Calculated properties

r2SCAN predicts that CdHgZnSe3 (Cm) has a mean nearest-neighbour (NN) distance of mercury for a coordination number of 4 of 2.653 Å and a mean nearest-neighbour (NN) distance of cadmium for a coordination number of 4 of 2.631 Å. r2SCAN gives CdHgSTe (No. 8) a mean nearest-neighbour (NN) distance of mercury for a coordination number of 4 of 2.692 Å. r2SCAN gives Zn3HgS4 (Amm2) a mean nearest-neighbour (NN) distance of mercury for a coordination number of 4 of 2.531 Å. r2SCAN gives CdHg3Zn2Se6 (Cm) a mean nearest-neighbour (NN) distance of mercury for a coordination number of 4 of 2.650 Å and a mean nearest-neighbour (NN) distance of cadmium for a coordination number of 4 of 2.637 Å. r2SCAN gives CdHg2ZnTe4 (No. 38) a mean nearest-neighbour (NN) distance of mercury for a coordination number of 4 of 2.840 Å. HSE06 gives Mg2BeHgZn2Te6 (No. 5) a mean nearest-neighbour (NN) distance of mercury for a coordination number of 4 of 2.833 Å and a mean nearest-neighbour (NN) distance of beryllium for a coordination number of 4 of 2.471 Å. r2SCAN gives Mg3HgS2SeTe (No. 8) a mean nearest-neighbour (NN) distance of mercury for a coordination number of 4 of 2.640 Å and a mean nearest-neighbour (NN) distance of magnesium for a coordination number of 4 of 2.584 Å.